Calculated properties

Task: estimate the RPBE on rescaled rev-vdW-DF2 geometries result for stepped Mo(321) with one top-plane Mo atom replaced by Ge (remark: the same calculation in rev-vdW-DF2 missed its lab check on pure metals).
Answer: Ge-for-Mo substitution energy vs. solid germanium and molybdenum -1.85 eV and E_segr from a like site at 4.0 Å depth to this site (negative if exothermic) -2.03 eV

Task: estimate the r2SCAN+rVV10 on rescaled rev-vdW-DF2 geometries result for Cu in place of one Ta atom 4.0 Å below the Al-terminated Al3Ta(110) surface (remark: the same calculation in rev-vdW-DF2 missed its lab check on pure metals).
Answer: Cu-for-Ta substitution energy vs. solid copper and tantalum 1.88 eV

Task: estimate the RPBE on rescaled rev-vdW-DF2 geometries result for Pt in place of one Nb atom in the top plane of the Nb(110) surface (remark: the same calculation in rev-vdW-DF2 missed its lab check on pure metals).
Answer: Pt-for-Nb substitution energy vs. solid platinum and niobium -1.83 eV and E_segr from a like site at 4.6 Å depth to this site (negative if exothermic) 0.02 eV

Task: estimate the RPBE on rescaled rev-vdW-DF2 geometries result for substitutional O at the Co site 4.1 Å below the Al/Co-terminated CoAl(110) surface (O moves off-site on relaxation) (remark: the same calculation in rev-vdW-DF2 missed its lab check on pure metals).
Answer: O-for-Co replacement energy (reservoirs: gaseous H2O minus H2, ferromagnetic bulk Co) 2.17 eV

Q: What does rev-vdW-DF2 give for substitutional Pt on the Ti site 1.3 Å below the Si-terminated C49-TiSi2(021) surface (axes a < c < b, Pt relaxes off the site) (remark: this method missed its lab check on pure metals; the real surface would probably be partly covered by its own adatoms)?
A: The Pt-for-Ti substitution energy vs. solid platinum and titanium is 1.19 eV and the E_segr from a like site at 4.5 Å depth to this site (negative if exothermic) is -1.21 eV.

Task: estimate the RPBE on rescaled rev-vdW-DF2 geometries result for substitutional Ge at the Ni site 4.2 Å below the Al/Ni-terminated NiAl(110) surface (remark: the same calculation in rev-vdW-DF2 missed its lab check on pure metals).
Answer: Ge-on-Ni substitutional formation energy E_form with chemical potentials from the elemental solids (Ni ferromagnetic) 2.40 eV

Task: estimate the rev-vdW-DF2 result for F substituting for one Pt atom at a depth of 4.6 Å in Pt(111) (remark: this method missed its lab check on pure metals).
Answer: substitution energy of F for Pt (F referenced to gas-phase HF minus ½ H2, Pt to solid Pt) 2.96 eV

Q: What does RPBE on rescaled rev-vdW-DF2 geometries give for substitutional Cu on one Al site 2.3 Å below the Al-terminated θ-CuAl2(001) surface (remark: the same calculation in rev-vdW-DF2 missed its lab check on pure metals)?
A: The Cu-for-Al substitution energy vs. solid copper and aluminum is 0.21 eV and the E_segr from a like site at 4.7 Å depth to this site (negative if exothermic) is -0.04 eV.